formula, symmetry, case, functional, remark, result
CsCoS2, "Immm, no. 71", -, DFT-r2SCAN, -, V/N 29.4 A^3/atom
Mg6ZnO7, "R-3m, no. 166", at a pressure of 2 GPa, DFT-r2SCAN, -, V/N 9.2 A^3/atom
Cs2KLaCl6, "Fm-3m, no. 225", -, DFT-r2SCAN, without LO-TO splitting, highest optical phonon frequency at Γ 276 cm^-1
Ge3S2Se4, "P-3m1, no. 164", -, HSE06+D3(BJ), doubtful: it includes the strain energy of another functional's geometry, formation energy per atom -0.23 eV atom⁻¹
Sr2AgAu4Sb3, P-4m2, on the lattice of Ba2AgAu4Sb3, DFT-PBEsol, -, lowest Γ-point phonon frequency excluding acoustic modes (imaginary reported as negative) -42.09 cm^-1
ZnPd5Al4, "P4/mmm, no. 123", -, DFT-PBEsol, -, formation energy per atom -0.84 eV atom⁻¹
ordered CaCuSb0.5As0.5, "Imma, no. 74", -, r2SCAN+SOC, -, V/N 21.2 A^3/atom
Cs2Pt, Fm-3m, -, DFT-r2SCAN, -, unit-cell parameter a 8.150 Å; ρ 5.654 g/cm3; average distance from each atom to its closest neighbor 3.529 Å